GaIn$_2$As$_2$Sb [P$\bar{3}$m1, #164], shear strain of +2.25% between the [0001] and [1$\bar{1}$00] directions by r²SCAN => nearest-neighbor distance averaged over all atoms 2.778 Å, shortest Sb–neighbor distance in the first coordination shell 3.032 Å, maximum first-shell bond length around antimony 3.101 Å
NiCuZnAl intermetallic [P4mm, #99], keeping the PdCuZnAl lattice by r²SCAN => nearest-neighbor distance averaged over all atoms 2.557 Å, average of the 14 shortest interatomic distances from the Ni site 2.738 Å
Hg$_2$Zn$_3$CdS$_5$Se [Cm, #8], (001) biaxial strain, ε$_∥$ = +3.6%, ε$_⊥$ = 0 by HSE => nearest-neighbor distance averaged over all atoms 2.485 Å, shortest Hg–neighbor distance in the first coordination shell 2.579 Å, maximum first-shell bond length around mercury 2.674 Å
PbSi$_3$C$_3$Sn [Pm, #6], keeping the GeSi$_3$C$_3$Sn lattice by r²SCAN => nearest-neighbor distance averaged over all atoms 1.961 Å, average of the 4 shortest interatomic distances from the Pb site 2.460 Å
cesium rubidium calcium hydride CsRbCaH$_4$ [I4mm, #107], shear strain of +1.5% between the [100] and [001] directions by r²SCAN => nearest-neighbor distance averaged over all atoms 2.505 Å, shortest Cs–neighbor distance in the first coordination shell 3.034 Å, maximum first-shell bond length around cesium 3.259 Å
1T-titanium diselenide, shear strain of +1.5% between the [1$\bar{1}$00] and [0001] directions by r2SCAN+D3(BJ) => nearest-neighbor distance averaged over all atoms 2.544 Å, shortest Ti–neighbor distance in the first coordination shell 2.544 Å, maximum first-shell bond length around titanium 2.546 Å
indium gallium aluminum nitride In$_2$GaAlN$_4$ [P$\bar{4}$2m, #111], (001) biaxial strain, ε$_∥$ = -3%, ε$_⊥$ = 0 by r²SCAN => nearest-neighbor distance averaged over all atoms 1.940 Å, shortest Al–neighbor distance in the first coordination shell 1.873 Å, maximum first-shell bond length around aluminum 1.873 Å
Rb$_4$H$_4$TeS$_3$ [P1, #1], keeping the K$_4$H$_4$TeS$_3$ lattice by GGA-PBEsol => nearest-neighbor distance averaged over all atoms 1.935 Å, mean distance between the Rb site and its first-shell neighbors 2.828 Å
Zr3N2 [R-3m], on the lattice of Ti3N2 by r²SCAN => nearest-neighbor distance averaged over all atoms 2.129 Å, mean distance between the Zr site and its first-shell neighbors 2.129 Å
CaCu2Sn [P4/mmm], on the lattice of CaPd2Sn by r²SCAN => nearest-neighbor distance averaged over all atoms 2.917 Å, average of the 8 shortest interatomic distances from the Cu site 2.917 Å
Ga2Al5P4As3 [R3m], on the lattice of Ga2Al5P4Sb3 by r²SCAN => nearest-neighbor distance averaged over all atoms 2.479 Å, average of the 4 shortest interatomic distances from the As site 2.526 Å
CdAgNaGeO$_4$ [I$\bar{4}$, #82], keeping the NaAgCdPbO$_4$ lattice by r²SCAN => nearest-neighbor distance averaged over all atoms 2.021 Å, average of the 4 shortest interatomic distances from the Ge site 1.796 Å
BaZn2Si [R-3m], on the lattice of BaCu2Si by r²SCAN => nearest-neighbor distance averaged over all atoms 2.680 Å, average of the 6 shortest interatomic distances from the Zn site 2.622 Å
NbPt2Zn3 [P4/mmm], on the lattice of NbNi2Zn3 by r²SCAN => nearest-neighbor distance averaged over all atoms 2.552 Å, average of the 8 shortest interatomic distances from the Pt site 2.533 Å
tellurium disulfide [C2, #5], shear strain of +2.25% between the [001] and [010] directions by HSE06+D3 => nearest-neighbor distance averaged over all atoms 2.176 Å, shortest Te–neighbor distance in the first coordination shell 2.418 Å, maximum first-shell bond length around tellurium 2.419 Å
magnesium aluminate [Imma, #74], keeping the MgGa$_2$O$_4$ lattice by r²SCAN => nearest-neighbor distance averaged over all atoms 1.891 Å, mean distance between the Al site and its first-shell neighbors 1.931 Å